Computed values

Calculations on Ru at the [-111] Σ13 (431) symmetric tilt grain boundary in fcc Cu (substitutional at the most compressed Cu site, one solute per 0.98 nm²) with r2SCAN meta-GGA (remark: this method missed its lab check) yield a segregation energy relative to a substitutional site in bulk Cu (negative = favorable segregation) of 0.09 eV.